Calculated properties

Formula	Space group	System	Method	Remark	Result
CsCl-type YIr	-	spin-paired calculation	r²SCAN	-	calculated density 11.71 g/cm³; atomization energy per atom 6.48 eV per atom; total density of states (TDOS) at E<sub>F</sub> 0.41 per eV per atom
UNBr	Pmmn	-	r2SCAN+rVV10	-	E<sub>f</sub> -1.73 eV per atom
SrB4O7	Fmm2	-	r²SCAN	-	net spin moment 0.00 μB per atom
LuBiO<sub>2</sub>Cl<sub>2</sub>	#129	-	r2SCAN+rVV10	-	calculated density 7.85 g/cm³; atomization energy per atom 5.03 eV per atom
Pb<sub>3</sub>Rh<sub>2</sub>Te<sub>3</sub>	#148	-	HSE06	-	calculated bandgap 0.00 eV
Cs<sub>2</sub>As<sub>3</sub>	#69	-	HSEsol	-	calculated bandgap 0.92 eV
W<sub>3</sub>O<sub>4</sub>Cl<sub>8</sub>	#1	-	HSE06	-	calculated bandgap 1.33 eV
Sc<sub>2</sub>CSe	#194	-	r2SCAN+rVV10	-	net spin moment 0.00 μB per atom
PrNiTeO<sub>6</sub>	#14	-	r²SCAN	4f moments left out; the magnetic order is undecided	net spin moment 0.00 μB per atom
Li2CrTiO4	Imma	-	r2SCAN+U	-	calculated density 4.06 g/cm³; energy above the lowest-energy combination of other phases 39 meV per atom
Eu<sub>9</sub>O<sub>8</sub>Cl<sub>2</sub>	#166	-	GGA-PBE	-	maximum magnetic moment on an individual atom 6.61 μB; volume magnetization μ<sub>0M</sub> 2.08 T; unsigned degree of spin polarisation at E<sub>F</sub> 86 %; min(E<sub>non</sub>-FM) − E<sub>FM</sub> 0.0 meV per magnetic atom
alpha-LiAlO<sub>2</sub>	#166	-	the Bethe-Salpeter equation (on r2SCAN's bands)	-	lowest singlet exciton binding energy from the Bethe–Salpeter equation 0.807 eV; first bright exciton energy above S<sub>1</sub> 0.000 meV; E(S<sub>1</sub>) − E(T<sub>1</sub>) 277.1 meV